ordered LiTa0.5Nb0.5O3 (R3) by r²SCAN -> formation energy -2.9 eV/atom
Sn3ZnO4 (Pm-3m) by RPBE -> formation energy -0.7 eV/atom
epsilon-InSe, 2D form, layer number N = 1 by PET-MAD-S 1.6+D3(BJ) (machine-learned potential) -> formation energy -0.6 eV/atom
Pb6Se2STe3 (Cm) by LDA (remark: doubtful: it includes the strain energy of another functional's geometry) -> formation energy -0.4 eV/atom
Rb4PdPtC4 (C2/m) by LDA (remark: doubtful: it includes the strain energy of another functional's geometry) -> formation energy 0.0 eV/atom
Bi2Sb4Te9 (C2/m) by LDA (remark: doubtful: it includes the strain energy of another functional's geometry) -> formation energy -0.1 eV/atom
PdAuSn8 (C222) by PET-OMAD-S (machine-learned potential) -> formation energy -0.2 eV/atom
AlBN2 (R3m) by PET-OMAD-S (machine-learned potential) -> formation energy -1.1 eV/atom
Mo4IrPt3 (Pmm2) by PBE (remark: doubtful: it includes the strain energy of another functional's geometry) -> formation energy -0.3 eV/atom
NaH4AsO5 (P2_1/m) by PBE (remark: doubtful: it includes the strain energy of another functional's geometry) -> formation energy -1.2 eV/atom
ZnHg8S3Te6 (P31m) by r²SCAN (remark: doubtful) -> formation energy -0.2 eV/atom
PbCdS2 (Pmn2_1) by PBEsol -> formation energy -0.5 eV/atom
ZnSnAsP (Cc) by r²SCAN -> formation energy -0.3 eV/atom
AgNbO3 (R-3c) by RPBE (remark: doubtful: it includes the strain energy of another functional's geometry) -> formation energy -1.4 eV/atom
K4HgAs2 (R-3m) by PET-MAD-S 1.6 (machine-learned potential) -> formation energy -0.6 eV/atom
chalcopyrite CuAlS2 (I-42d) by LDA (remark: doubtful: it includes the strain energy of another functional's geometry) -> formation energy -1.0 eV/atom
ordered Sn0.25Si0.75C (P3m1) by r²SCAN (remark: doubtful: it includes the strain energy of another functional's geometry) -> formation energy 0.0 eV/atom
TaWMo (Amm2) by WC (remark: doubtful: it includes the strain energy of another functional's geometry) -> formation energy -0.1 eV/atom
Fe2Co3Ni3 (P-4m2) by TPSS (remark: doubtful: it includes the strain energy of another functional's geometry) -> formation energy 0.0 eV/atom
Cd2Hg3ZnSe6 (Cm) by PBE -> formation energy -0.4 eV/atom
TiSSe (P3m1) by LDA (remark: doubtful: it includes the strain energy of another functional's geometry) -> formation energy -1.3 eV/atom
Sn2GeSi3N8 (Pm) by PBE -> formation energy -0.3 eV/atom
Pd2SeS3 (Pc) by PET-MAD-S 1.6 (machine-learned potential) -> formation energy -0.4 eV/atom
Nb2SC MAX phase (P6_3/mmc) by PET-MAD-S 1.6 (machine-learned potential) -> formation energy -1.0 eV/atom